Within r2SCAN+U+rVV10, orthorhombic CdMnGeO$_{4}$ (Pnma) is found to have a G of 42 GPa and a Young modulus of 113 GPa.